Cu$_2$CdSnSe$_4$ [Aem2] / PET-OMAD-S (machine-learned potential) / VRH shear modulus G 16.34 GPa / E$_{VRH}$ 44.72 GPa / highest zone-center phonon frequency of the computed cell 222.5 cm⁻¹ / relative energy vs. I$\bar{4}$ ordering 53.91 meV atom⁻¹ / ν (Hill average) 0.369 / longitudinal wave speed c$_L$ in a polycrystal 3.681 km/s